First-principles data

* monoclinic ordered Ga0.75Al0.25P0.5Sb0.5 [Cm, monoclinic], neutral Cu interstitial defect, 32 atoms/cell: r²SCAN largest host-atom relaxation distance 0.206 Å